Simulation summary

Task: estimate the DFT (r2SCAN) result for Pb5Mg2Se2Te5 in R3m (+0.5% biaxial strain in the (0001) plane).
Answer: elastic strain energy 0.332 meV per atom and average of the two in-plane principal stresses (tension taken as positive) 0.355 GPa

Q: What does PET-OMat-S (machine-learned potential) give for Ni3IrGe2Si2 in Pm (+1.2% [001] uniaxial strain)?
A: The elastic strain energy is 0.689 meV per atom and the σ (uniaxial, tension positive) is 1.376 GPa.

Q: What does PET-OMAD-S (machine-learned potential) give for Rh8Mo in I4/mmm (-3% isotropic strain within the (001) plane)?
A: The elastic strain energy is 38.75 meV per atom and the average of the two in-plane principal stresses (tension taken as positive) is -16.00 GPa.

Task: estimate the DFT (PBEsol) result for AlPt2Pd2 in I4/mmm (+3% [100] uniaxial strain) (remark: doubtful).
Answer: elastic strain energy 4.425 meV per atom

Task: estimate the DFT (LDA) result for CrIr3 in P63/mmc (+2.25% uniaxial strain along [0001], other dimensions held) (remark: doubtful).
Answer: elastic strain energy 14.45 meV per atom and σ (uniaxial, tension positive) 15.34 GPa

Task: estimate the hybrid DFT (HSE06) result for Ba6MoWO12 in R-3 (+2% biaxial strain in the (10-10) plane, other dimensions held) (remark: doubtful: two programs disagree under PBEsol).
Answer: elastic strain energy 8.312 meV per atom

Q: What does Stillinger-Weber (force field) give for Zn5Cd3S6Te2 in P3m1 (+1.6% isotropic strain within the (0001) plane)?
A: The elastic strain energy is 6.390 meV per atom and the average of the two in-plane principal stresses (tension taken as positive) is 2.590 GPa.

Task: estimate the GFN1-xTB (tight binding) result for laitakarite (Bi4Se3) in R-3m (+1% biaxial strain in the (10-10) plane).
Answer: elastic strain energy 1.339 meV per atom and average of the two in-plane principal stresses (tension taken as positive) 0.780 GPa

Q: What does SevenNet-0 (machine-learned potential) give for Nb3V in Cmcm (-3% uniaxial strain along [001])?
A: The elastic strain energy is 4.021 meV per atom and the σ (uniaxial, tension positive) is -2.418 GPa.

Task: estimate the DFT (PBEsol) result for HfAg3F7 in Cm (-2.4% [100] uniaxial strain).
Answer: elastic strain energy 1.065 meV per atom and σ (uniaxial, tension positive) -1.025 GPa

Q: What does PET-OMat-S+D3(BJ) (machine-learned potential) give for Nb6Ti7Li2O30 in P3 (uniaxial [1-100] strain of -4.5%, laterally clamped)?
A: The elastic strain energy is 13.57 meV per atom and the σ (uniaxial, tension positive) is -8.275 GPa.

Q: What does DFT (LDA) give for MgAl2GeO6 in P-3m1 (-0.8% biaxial strain in the (0001) plane)?
A: The elastic strain energy is 1.734 meV per atom and the average of the two in-plane principal stresses (tension taken as positive) is -3.402 GPa.

Q: What does DFT (r2SCAN) give for Pb5S2Se2Te in C2/m (-0.75% [010] uniaxial strain)?
A: The elastic strain energy is 0.675 meV per atom and the σ (uniaxial, tension positive) is -0.951 GPa.

Task: estimate the PET-MAD-S 1.6+D3(BJ) (machine-learned potential) result for brookite (TiO2) (+1.5% [100] uniaxial strain).
Answer: elastic strain energy 1.397 meV per atom and σ (uniaxial, tension positive) 2.837 GPa

Task: estimate the PET-OMat-S (machine-learned potential) result for NiLi2Br5 in Cm (-1.6% isotropic strain within the (010) plane).
Answer: elastic strain energy 0.742 meV per atom and average of the two in-plane principal stresses (tension taken as positive) -0.282 GPa

Q: What does r2SCAN+rVV10 give for SiSb4Te7 in P-3m1 (-1.2% isotropic strain within the (0001) plane)?
A: The elastic strain energy is 2.390 meV per atom and the average of the two in-plane principal stresses (tension taken as positive) is -1.018 GPa.

Q: What does HSE06+D3(BJ) give for gray As in R-3m (+1.5% uniaxial strain along [11-20])?
A: The elastic strain energy is 1.695 meV per atom and the σ (uniaxial, tension positive) is 1.891 GPa.

Task: estimate the DFT (r2SCAN) result for Ni2PtCoSi4 in Pm (uniaxial [100] strain of +2%, laterally clamped) (remark: doubtful).
Answer: elastic strain energy 4.845 meV per atom

Q: What does r2SCAN+D3(BJ) give for Sn in Cmcm (+1.5% isotropic strain within the (001) plane)?
A: The elastic strain energy is 4.564 meV per atom and the average of the two in-plane principal stresses (tension taken as positive) is 1.265 GPa.

Q: What does PET-OMat-S+D3(BJ) (machine-learned potential) give for β-InSe in P63/mmc (+3.6% shear strain between [1-100] and [11-20])?
A: The elastic strain energy is 2.299 meV per atom and the shear component of the stress tensor is 0.722 GPa.

Q: What does rev-vdW-DF2 give for Ge2As2Te5 in P-3m1 (+0.5% uniaxial strain along [0001])?
A: The elastic strain energy is 0.072 meV per atom and the σ (uniaxial, tension positive) is 0.179 GPa.

Q: What does optB88-vdW give for ZnCa2NSb in P21/m (-0.5% isotropic strain within the (100) plane)?
A: The elastic strain energy is 0.431 meV per atom and the average of the two in-plane principal stresses (tension taken as positive) is -0.537 GPa.

Q: What does PBEsol+D3(BJ)-ATM give for Al3Ga3P4N2 in P3m1 (-2.4% isotropic strain within the (11-20) plane)?
A: The elastic strain energy is 13.57 meV per atom and the average of the two in-plane principal stresses (tension taken as positive) is -5.677 GPa.

Q: What does DFT (LDA) give for TaScBa2O6 in P4/mmm (-1% [001] uniaxial strain)?
A: The elastic strain energy is 1.293 meV per atom and the σ (uniaxial, tension positive) is -2.798 GPa.